Computed values

amorphous In-Ga-Zn-O (In:Ga:Zn = 2:2:1), O atom (of a hydroxyl; neighbours Ga at 1.86 Å (which has 4 O), In at 2.09 Å (6 O); H at 1.034 Å; 1.03 Å from the defect) at interstitial H (charge +1; as a hydroxyl; nearest metals Ga at 2.5 Å, Ga at 2.5 Å, In at 2.6 Å, Ga at 2.7 Å and In at 3.1 Å), 1 eV broadening, energy scale calibrated to ZnO's measured peak | LAK with a full core hole on r2SCAN geometries (remark: not checked against measurements; a learned potential made the glass) | peak absorption cross section at the oxygen K edge (1st peak out of 4) 0.68 Mb | O K-edge absorption cross section at the 2nd of 4 peaks 0.90 Mb | O K-edge absorption cross section at the 3rd of 4 peaks 1.37 Mb | O K-edge absorption cross section at the 4th of 4 peaks 0.62 Mb
α-cristobalite SiO2(101) with 4.9 single silanols per nm², band of the rock of CH3 bonded to Mo (the higher in wavenumber of 2 such; one mode per cell) at the reacting site after the step O-MoCl4* + AlMe3 → O-MoMeCl3* + AlMe2Cl (earlier: MoCl5 binds at O-H and loses Cl as HCl), 1.6 nm² cell | GGA-PBEsol (remark: such values missed their lab check in r2SCAN+rVV10; the product may have lower forms) | harmonic frequency 732 cm⁻¹
InAs in F-43m, No. 216, in tension along [210], other stresses relaxed | r²SCAN | interatomic distance of the most elongated In-As neighbor pair at 12.5% strain in tension 2.748 Å | interatomic distance of the most elongated In-As neighbor pair at 15% strain in tension 2.776 Å | interatomic distance of the most elongated In-As neighbor pair at 17.5% strain in tension 2.804 Å | interatomic distance of the most elongated In-As neighbor pair at 20% strain in tension 2.833 Å | interatomic distance of the most elongated In-As neighbor pair at 22.5% strain in tension 2.859 Å | interatomic distance of the most elongated In-As neighbor pair at 24% strain in tension 2.875 Å
zinc blende InP in F-43m, No. 216, Alᵢ defect, charge +2, 1 unpaired electron | r²SCAN | direction-independent on-site spring constant k of aluminum 7.0 eV/Å²
amorphous In-Ga oxide (In:Ga = 1:2), In atom (neighbours O at 2.02, 2.13, 2.14, 2.16, 2.19 and 2.50 Å; nearest metal Ga at 3.13 Å), defect-free, quenched sample 7 | HSE06 ΔSCF on r2SCAN geometries (remark: not checked against measurements; a learned potential made the glass) | indium 3d core-level binding energy minus its mean value in the film without defects -0.39 eV
amorphous In-Zn oxide (In:Zn = 1:1), In atom (bonded to 6 O; 3.71 Å from the defect) at an O vacancy (charge +2; the missing O was bonded to 2 In and 2 Zn; nearest metals Zn at 2.1 Å, In at 2.3 Å, Zn at 2.5 Å, In at 3.0 Å and In at 3.6 Å) | LAK on r2SCAN geometries (remark: such values missed their lab check, which had only other elements; a learned potential made the glass; includes a lasting rearrangement of the glass) | ¹¹⁵In quadrupole coupling C_Q (eQV_zz/h) 154 MHz
the aqueous cleavage of the Ga-O bond of Ga(OH)2(H2O)-OIn(OH)2(H2O) (a cluster model of an oxide of In, Ga, Zn or Sn, such as IGZO or ITO) by HF2⁻, 3 further explicit waters, etchant at 1 mol/L, a path on which the metal first binds the new group | ωB97M-V/SMD//B3LYP-D4 (remark: this method missed its lab check; rough, as its top isn't a saddle; the metal has fewer neighbors than in many solids, so may react far more easily than its film; the metal may hold too few waters; ωB97M-V's barriers on metals are below measured ones; forms with a further bridge, which can be much lower, were left out) | gas-phase electronic component of the free-energy barrier at 25 °C 28.3 kJ/mol | continuum solvation term of the activation Gibbs energy ΔG‡ at 25 °C 16.3 kJ/mol | contribution of the zero-point energy change to the free energy of activation at 25 °C -3.1 kJ/mol | thermal enthalpy part of the Gibbs energy barrier at 25 °C 0.3 kJ/mol
vacuum-separated ZrO₂ (011) slab containing 6 cation planes and constructed from the non-centrosymmetric orthorhombic structure (space group Pca2_1), polar axis c, with 3 H2O taken up on each face and 1 × (H⁺ taken off on the positive face and H⁺ added on the negative face) per 38 Å² cell | HSE06 on r2SCAN+rVV10 geometries (remark: not checked against measurements; some molecules are loosely bound and turn easily; sensitive to the arrangement of H; the k-mesh can miss a band edge) | electron affinity (EA) based on the bulk conduction band edge, on the face with positive polarisation charge 1.33 eV | electron affinity (EA) based on the bulk conduction band edge, on the face with negative polarisation charge 2.06 eV